HfH(cyclo[CCHCHCHCH])(NH)Cl adsorbed on Hf/N-terminated HfN(100); rev-vdW-DF2; d(Hf_ads–N_surf), shortest: 2.11 Å; shortest bond from adsorbate Hf to surface Hf: 3.07 Å; d(C_ads–Hf_surf), shortest: 2.38 Å; d(Cl_ads–Hf_surf), shortest: 2.63 Å; d(H_ads–Hf_surf), shortest: 2.01 Å; d(N_ads–Hf_surf), shortest: 2.11 Å